DFT results

[r2SCAN] a Si dangling bond (backed by two N and one O) with added H near the interface of Si2N2O on Si(001), 3.4 Å into the amorphous Si2N2O from interface 2 (remark: one site in one model; a lower structure may be missing; not checked against measurements): energy gained by binding H, relative to interstitial H 4.5 Å into a-Si2N2O, for E_F at the centre of the Si gap = -0.28 eV, H binding energy, E_F at the bottom of the Si conduction band, reference interstitial H 4.5 Å into amorphous Si2N2O, positive when bound = 0.48 eV